First-principles data

freestanding (0001)-oriented film of wurtzite AlN (P63mc, 6 cation layers thick), 2×2 slab, positive and negative faces covered with NH2⁻ and H⁺, respectively, at 1 per 33 Å² each by r2SCAN+rVV10 (remark: not checked against measurements; without spin, though a triplet is lower in r2SCAN+rVV10; it may have no barrier to the lower form; only metastable) -> average net cation charge from Bader analysis in cation layer 1, counted from the face with positive bound charge 2.25 e, average net cation charge from Bader analysis in cation layer 2, counted from the face with positive bound charge 2.42 e, average net cation charge from Bader analysis in cation layer 3, counted from the face with positive bound charge 2.42 e, average net cation charge from Bader analysis in cation layer 4, counted from the face with positive bound charge 2.42 e, average net cation charge from Bader analysis in cation layer 5, counted from the face with positive bound charge 2.42 e, average net cation charge from Bader analysis in cation layer 6, counted from the face with positive bound charge 2.42 e